Calculated properties

wurtzite ZnO (space group P63mc), Ir on Zn's site, charge +1, spin 1, about Cs symmetry, nucleus: Zn with 4 O at 1.95 to 1.96 Å, 3.4 Å from the atom with the most spin, mean of 2 alike; PBEsol on HSE06 geometries (remark: the isotropic part lacks core polarization); isotropic hyperfine coupling constant of ⁶⁷Zn: 8.35 MHz; ⁶⁷Zn anisotropic hyperfine constant b (A∥ = a + 2b): 0.82 MHz